{"compound": "C20H8Cl4N2", "space_group": "P21/c", "system": "at 1 GPa", "method": "r2SCAN+D3(BJ)", "distance from chlorine to the furthest atom in its first coordination sphere [Å]": 1.719, "volume change [%]": -6.196}
{"compound": "YBrClI", "space_group": "P-1", "system": "+0.5% [010] uniaxial strain", "method": "r2SCAN+D3(BJ)", "distance from chlorine to the furthest atom in its first coordination sphere [Å]": 3.456, "mean lateral strain ε_lat [%]": -0.231}
{"compound": "Ag3Te6BrCl2", "space_group": "P1", "system": "at 1.5 GPa", "method": "PBEsol", "distance from chlorine to the furthest atom in its first coordination sphere [Å]": 3.014, "volume change [%]": -6.077}
{"compound": "C8H12Cl4N4O2V2", "space_group": "P-1", "method": "r2SCAN+D3(BJ)", "distance from chlorine to the furthest atom in its first coordination sphere [Å]": 2.396}